Simulation summary

r2SCAN+rVV10 run on a-C0.72B0.28 (mass density 2.901 g cm⁻³) (remark: a learned potential made the glass) finished: harmonic heat capacity (500 K) = 1.37 J/(g K), harmonic heat capacity (600 K) = 1.54 J/(g K)
r2SCAN+rVV10 run on amorphous hafnium yttrium aluminum oxynitride (Y/(Hf+Y+Al) = 0.38, Al/(Hf+Y+Al) = 0.08, N/(N+O) = 0.19) (remark: a learned potential made the glass) finished: harmonic heat capacity (100 K) = 0.136 J/(g K), harmonic heat capacity (150 K) = 0.202 J/(g K), harmonic heat capacity (200 K) = 0.253 J/(g K), harmonic heat capacity (250 K) = 0.290 J/(g K), harmonic heat capacity (300 K) = 0.318 J/(g K), harmonic heat capacity (400 K) = 0.352 J/(g K)
r2SCAN+rVV10 run on a-Te0.58Ge0.27In0.15 (remark: a learned potential made the glass) finished: harmonic heat capacity (500 K) = 0.223 J/(g K), harmonic heat capacity (600 K) = 0.223 J/(g K)
r²SCAN run on Fe0.62Zr0.2P0.18 amorphous alloy (remark: a learned potential made the glass) finished: harmonic heat capacity (100 K) = 0.232 J/(g K), harmonic heat capacity (150 K) = 0.311 J/(g K), harmonic heat capacity (200 K) = 0.353 J/(g K), harmonic heat capacity (250 K) = 0.376 J/(g K), harmonic heat capacity (300 K) = 0.390 J/(g K), harmonic heat capacity (400 K) = 0.405 J/(g K)